Simulation summary

Task: estimate the RPBE//rev-vdW-DF2 result for an adlayer of atomic Al on Al/Cu-terminated η2-CuAl(001) (axes b < c < a) (in-plane cell area 1.23 nm²) (remark: not checked against measurements).
Answer: integral formation energy per adsorbate at 12.2 nm⁻², Al(s) reference 0.02 eV, integral formation energy per adsorbate at 14.6 nm⁻², Al(s) reference 0.04 eV and integral formation energy per adsorbate at 17.0 nm⁻², Al(s) reference 0.07 eV

Task: estimate the PBEsol result for C on the Si site at the tetragonal MoSi2(110)/Ti(0001) coincidence interface (one solute per 0.71 nm² of interface, lattice-matched at 4:9 surface cells with a 0.1° twist, mismatch strain of 2.8% and 2.5% taken up by Ti) (remark: the same calculation in r2SCAN missed its lab check; an idealized interface, with no sites tried inside the Ti; a lower structure may exist; a lower, rearranged form isn't counted; the conductor would break within itself first).
Answer: change in ideal work of separation per segregant atom, Rice-Wang thermodynamic model, segregant on the Ti fracture surface (negative if embrittling) -1.02 eV

Q: What does r²SCAN on r²SCAN+rVV10 geometries give for a Br atom (bonded to Si) of intact adsorbed SiBr4 on clean Ru(0001) (adsorbed at an areal density of 0.99/nm²) (remark: at best metastable, as a reacted form is lower; a charge-transfer final state, so the main line may lie higher)?
A: The QTAIM charge of Br in the presence of the core hole, including the hole's charge is -0.05 e and the core-hole-induced increase in the adsorbate's Bader electron count (overestimates CT) is 0.97.

Q: What does PBEsol on r²SCAN+rVV10 geometries give for the 8-formula-unit BaTiO3 perovskite supercell with 2 La substituted for Ba and 2 Sc for Ti (single SQS, zero stress, space group Cm, pseudocubic a ≤ b ≤ c) (remark: not checked against measurements)?
A: The average Born effective charge of O along the a axis is -2.95 e, the avg. O Born effective charge (BEC, bb component) is -2.95 e and the Born effective charge along c averaged over all O ions is -2.93 e.

Task: estimate the DD-RSH-CAM result for interstitial N in ZrO2 in P42/nmc (remark: this charge state isn't settled).
Answer: nearest-neighbour N–O distance, charge state +5 1.35 Å

Task: estimate the r²SCAN on r²SCAN+rVV10 geometries result for a surface Ti atom (bonded to 5 O, and to C of the adsorbate; 0.9 Å below the adsorbate-free surface's top heavy atom) beside the adsorbed product of the step AlMe3 → AlMe2* + Me* on clean rutile TiO2(110) surface (adsorbed at an areal density of 0.87/nm²) (remark: the product may have lower forms; less sure, as electrons probably drifted into a level that the hole pulls down).
Answer: QTAIM charge of Ti in the presence of the core hole, including the hole's charge 1.95 e

Task: estimate the DD-PBE0 on HSE06 geometries result for chromium replacing titanium in tetragonal strontium titanium oxide in I4/mcm (charge -1, spin 3/2, about C1 symmetry, nucleus: O with 2 Ti at 1.89 to 2.03 Å and 3 Sr at 2.71 to 2.78 Å, 4.31 Å from the atom with the most spin, mean of 2 alike) (remark: some of the distortion may be the host's own; its structure isn't quite that of the measured centre).
Answer: isotropic ¹⁷O HFCC -0.07 MHz, axial component of the ¹⁷O hyperfine tensor, (A∥ − A_iso)/2 -0.24 MHz, ¹⁷O quadrupole coupling constant -1.00 MHz and spin-up minus spin-down electron count in the atom's Voronoi cell 0.002 electrons

Q: What does HSE06 + one-dimensional multiphonon theory give for nickel replacing germanium in rutile germanium oxide (μ_tot(q = -1) = 1 μB, μ_tot(q = -2) = 2 μB) (remark: other routes probably dominate; depends on where the coupling is taken; such values missed their lab check badly, and real capture can be far faster)?
A: The direct multiphonon-emission cross section for conduction-band electron capture at 300 K, q = -1 is 9.2e-24 cm², the direct multiphonon-emission cross section for conduction-band electron capture at 150 K, q = -1 is 3.8e-24 cm², the direct multiphonon-emission cross section for conduction-band electron capture at 450 K, q = -1 is 1.4e-23 cm², the electron capture coefficient Cn at 300 K by direct multiphonon capture, initial charge state -1 is 2.1e-16 cm³/s and the activation energy of the electron capture cross-section near 300 K, charge state -1 is 0.03 eV.

Q: What does r²SCAN+rVV10 give for the reaction Ge2H6(g) → Ge2H5* + H* (dissociative adsorption) at the two atoms of one dimer (bare Ge and bare Ge) on otherwise Cl-passivated Ge(001)-2×1 surface (A = 2.56 nm² per surface cell)?
A: The zero-point vibrational contribution to the activation energy out of the adsorbed precursor state is -0.02 eV, the ZPE correction to the apparent activation barrier, measured from the separated reactants is -0.02 eV, the change in zero-point energy on adsorption, before reaction is 0.00 eV and the difference in zero-point energy between the product and the separated reactants (product minus reactants) is 0.05 eV.

Q: What does optB86b-vdW on r²SCAN geometries give for cobalt diffusion by exchange with a vacancy in Pd2Si (dipalladium silicide) in P-62m (Pd-site substitutional–vacancy pair, vacancy also on the Pd site) (remark: not checked against measurements; a lower path may be missing; activation energies built on it missed their lab check)?
A: The barrier to migration parallel to the (001) plane is 1.68 eV, the upper bound on the migration barrier for three-dimensional diffusion is 1.81 eV and the peak energy of the highest impurity–vacancy exchange step, measured from the most strongly bound impurity–vacancy pair is 1.81 eV.

Task: estimate the ωB97M-V//ωB97X-D3(BJ) result for the gas-phase dissociation Cu(acac)(NCMe)⁻ (rearranged) → Cu(NCMe) + acac⁻ (NCMe: acetonitrile, acac: acetylacetonato) (remark: not checked against measurements; the ion may have a lower form).
Answer: ΔE_diss(0 K) 1.50 eV

Task: estimate the RPBE//r²SCAN+rVV10 result for AlN(0001), with NH2 on three in four of the top Al atoms and NH3 on the rest, after adsorbing 6.0 HCl per nm² (1.00 nm² cell) (remark: the polar slab has an unscreened field).
Answer: vacuum level offset between the modified and unmodified surfaces (modified minus unmodified), referenced to the bulk-like region of the slab 1.49 eV

Q: What does LAK on r²SCAN geometries give for an O atom (bonded to 4 Zn; 3.44 Å from the defect) at interstitial H (charge -1; as a hydroxyl; nearest metals Zn at 2.4 Å, Zn at 2.5 Å, Zn at 2.7 Å, Zn at 2.8 Å and Zn at 2.8 Å) in amorphous In-Zn mixed oxide with a molar In-to-Zn ratio of 1:5 (remark: such values missed their lab check; a learned potential made the glass; it may ionize in a larger cell; metals trap two of the electrons, and in HSE06 such forms are almost never as stable as charge +1)?
A: The C_Q(¹⁷O) is -1.37 MHz.

Q: What does rev-vdW-DF2 give for the reaction Al(N(CH3)2)(Cp)* → Al(N(CH3)2)* + (Cp)* on Al-terminated D023-ZrAl3(110)?
A: The breaking Al-C bond distance at the TS is 2.78 Å, the ν‡ (magnitude of the imaginary frequency, fixed slab) is 58 cm^-1, the transition-state net Bader charge of the adsorbate is -1.18 e and the change in forward activation energy on including zero-point energy is -0.04 eV.

Q: What does PBEsol give for polar orthorhombic (Pca21) ZrO2 with Sn on 6.25% of the cation sites (biaxially strained (+2%) (001) film, single Zr30Sn2O64 SQS, coherent polarization reversal, O-crossing path through Pbcm (cation planes traversed)) (remark: the same calculation in r2SCAN+rVV10 missed its lab check; real films switch at far lower fields)?
A: The theoretical intrinsic coercivity from the steepest slope of the polarization-reversal path, forward is 13.9 MV/cm and the intrinsic Ec from the steepest slope of the path (backward) is 13.9 MV/cm.

Task: estimate the r²SCAN-D4/SMD//B3LYP-D4 with 12 explicit outer waters result for the aqueous-phase process [Ce(H2O)8]³⁺ + C10H12N2O8⁴⁻ → [Ce(C10H12N2O8)(H2O)2]⁻ + 6 H2O (ligand, in any protonation state: ethylenediaminetetraacetate) (remark: the same calculation in ωB97M-V/SMD missed its lab check; the method's mean absolute error on like measurements is 2.9 log units; Ce's f orbital was held fixed, which can move it by several kJ/mol).
Answer: decadic logarithm of the complexation constant at 25 °C 30.8